Calculated properties

low-density amorphous structure of InGaZnO4 at 4.75 grams per cubic centimetre, Zn atom (bonded to 4 O at 1.90 to 2.16 Å) (the lower in coupling of 2 such), pristine, quenched model 1
functional: LAK on r2SCAN geometries
remark: such values missed their lab check; a learned potential made the glass
quadrupole coupling C_Q of ⁶⁷Zn: 26.9 MHz

amorphous SiO2 with 4.1 OH per nm², Cl atom (in ClSi; bonded to Si) of the adsorbed product of the step O-H* + (O)2SiCl2* → (O)3SiCl* + HCl (earlier: SiCl4 binds at O-H and loses Cl as HCl, then the grafted group loses Cl as HCl to another O-H), coverage 0.69 per nm²
functional: HSE06 ΔSCF on r2SCAN+rVV10 geometries
remark: not checked against measurements; one small patch, and a learned potential made the glass; the surface is metastable, as it has a lower form; the product may have lower forms
core-level Cl 2p3/2 binding-energy shift (relative to Cl bonded to Si in gaseous SiCl4): -0.92 eV